Within GGA-PBEsol, HfTa2Nb2N5 in No. 166 is found to have a DOS within ~0.2 eV of EF of 0.405 states/eV per atom.

NaLuTi2O6 in No. 38 (external pressure of 7.5 GPa) was studied in CHGNet 0.3.0 (machine-learned potential), where its volume equals 11.3 Å³/atom.

ZnCdSSe in No. 6 (-1% [010] uniaxial strain) was studied in Stillinger-Weber (force field), where its volume equals 23.6 Å³/atom.

Within MACE-MPA-0+D3(BJ) (machine-learned potential), In3AlN4 in P3m1 is found to have a formation enthalpy of -0.34 eV atom⁻¹.